Computed values

With r²SCAN+SOC, we obtain for tungsten-site rhenium in Ti1 W3 [R-3m] (1/24 substitution) a density of electronic states g(E) within roughly 0.4 eV on either side of the Fermi level of 0.759 states/eV per atom. Calculations on germanium-site indium in Co1 Ge1 O6 Tl2 [R3] (1/4 substitution) with HISS yield a density of electronic states g(E) within roughly 0.4 eV on either side of the Fermi level of 0.092 states/eV per atom, a spin polarization ratio near the Fermi energy of -99.87 %, a total magnetization of the cell of 13 μ_B and a highest spin moment of any atom of 2.870 μ_B. Calculations on Cu1 Mo6 Pt1 [Pm-3] with GAM (remark: doubtful) yield a density of electronic states g(E) within roughly 0.4 eV on either side of the Fermi level of 1.007 states/eV per atom. With HSE06, we obtain for a neutral interstitial boron atom in Ga1 N1 Sc2 Y1 [P4/mmm] (calculated in a cell of 30 atoms) a density of electronic states g(E) within roughly 0.4 eV on either side of the Fermi level of 0.327 states/eV per atom.